Simulation summary

| Compound | Symmetry | Case | Method | Result |
|---|---|---|---|---|
| MgSc<sub>2</sub>Hf | R-3m, no. 166 | - | DFT-HSE06 | N(E) within ~0.4 eV of E<sub>F</sub> 0.861 states/eV per atom |
| CaMg<sub>8</sub>Rh<sub>4</sub> | C2/m, no. 12 | neutral Rh<sub>i</sub> defect, simulation box of 26 atoms | HSEsol | N(E) within ~0.4 eV of E<sub>F</sub> 0.341 states/eV per atom |
| A15 Mo<sub>3</sub>Ir | - | Mg<sub>Ir</sub> defect, 1/8 substitution | DFT-HSE06 | N(E) within ~0.4 eV of E<sub>F</sub> 0.794 states/eV per atom |
| CoPdNi<sub>6</sub> | Cmmm, no. 65 | - | DFT-PBEsol | N(E) within ~0.4 eV of E<sub>F</sub> 1.383 states/eV per atom; spin polarization near the Fermi level -65.31 %; maximum spin magnetic moment on a single atom 1.823 Bohr magnetons |
| Cr<sub>2</sub>AuSe<sub>4</sub> | Fd-3m, no. 227 | P<sub>Se</sub> defect, with 6.25% phosphorus | DFT-HSE06 | N(E) within ~0.4 eV of E<sub>F</sub> 0.280 states/eV per atom; spin polarization near the Fermi level 17.69 %; total spin moment per cell 21.47 Bohr magnetons; maximum spin magnetic moment on a single atom 3.144 Bohr magnetons |
| Ca3Pt2Ga9 | C2/m | - | vdW-DF-C09 | N(E) within ~0.4 eV of E<sub>F</sub> 0.322 states/eV per atom |
| Ba<sub>3</sub>MnSb<sub>2</sub>O<sub>6</sub> | P-3, no. 147 | Cs<sub>Ba</sub> defect (9-fold site), 1/9 substitution | DFT-PBEsol | N(E) within ~0.4 eV of E<sub>F</sub> 0.210 states/eV per atom; spin polarization near the Fermi level 5.26 %; total spin moment per cell 12.79 Bohr magnetons; maximum spin magnetic moment on a single atom 3.908 Bohr magnetons |
| V<sub>5</sub>MoRu<sub>2</sub>C<sub>2</sub>N<sub>2</sub> | C2, no. 5 | - | DFT-PBEsol | N(E) within ~0.4 eV of E<sub>F</sub> 0.673 states/eV per atom; formation energy referenced to the Imm2 phases of Mo<sub>3</sub>RuCN and V<sub>3</sub>RuCN -1.991 meV atom⁻¹ |
| Ti<sub>3</sub>Pt<sub>2</sub>PdZnIn<sub>2</sub> | Amm2, no. 38 | neutral V<sub>Pt</sub> defect, simulation box of 27 atoms | DFT-PBEsol | N(E) within ~0.4 eV of E<sub>F</sub> 0.738 states/eV per atom |
| Ga<sub>4</sub>AlN<sub>2</sub>As<sub>3</sub> | Cm, no. 8 | - | DFT-PBEsol | N(E) within ~0.4 eV of E<sub>F</sub> 0.120 states/eV per atom |
| Y<sub>4</sub>PtAu<sub>3</sub> | Pmm2, no. 25 | neutral V<sub>Pt</sub> defect, simulation box of 32 atoms | DFT-r2SCAN | N(E) within ~0.4 eV of E<sub>F</sub> 0.680 states/eV per atom |
| FeSi-type PdAl | - | Ge<sub>Al</sub> defect, 1/16 substitution | rMS-RPBEl | N(E) within ~0.4 eV of E<sub>F</sub> 0.206 states/eV per atom |